Ni$_4$RhPt (P4/mmm) was studied in r²SCAN, where its Im ε$_{inter}$ at ħω = 0.5 eV equals 74, its Im ε$_{inter}$ at ħω = 0.75 eV equals 46, its Im ε$_{inter}$ at ħω = 1 eV equals 44, its Im ε$_{inter}$ at ħω = 1.25 eV equals 42, its Im ε$_{inter}$ at ħω = 1.5 eV equals 35 and its Im ε$_{inter}$ at ħω = 2 eV equals 21.

Sr$_2$Pd$_4$AgSn$_3$ (P-4m2) was studied in r²SCAN, where its Im ε$_{inter}$ at ħω = 3 eV equals 6.5 and its Im ε$_{inter}$ at ħω = 5 eV equals 5.0.

Within r²SCAN, Y$_3$Pd$_{12}$Ga (P4/mmm) is found to have an Im ε$_{inter}$ at ħω = 0.5 eV of 48, an Im ε$_{inter}$ at ħω = 0.75 eV of 34, an Im ε$_{inter}$ at ħω = 1 eV of 20, an Im ε$_{inter}$ at ħω = 1.25 eV of 12, an Im ε$_{inter}$ at ħω = 1.5 eV of 13 and an Im ε$_{inter}$ at ħω = 2 eV of 21.

TlCu$_6$S$_4$ (I4/mmm) was studied in r²SCAN, where its Im ε$_{inter}$ at ħω = 0.5 eV equals 6.9, its Im ε$_{inter}$ at ħω = 0.75 eV equals 8.1, its Im ε$_{inter}$ at ħω = 1 eV equals 4.4, its Im ε$_{inter}$ at ħω = 1.25 eV equals 7.2, its Im ε$_{inter}$ at ħω = 1.5 eV equals 0.62 and its Im ε$_{inter}$ at ħω = 2 eV equals 5.3.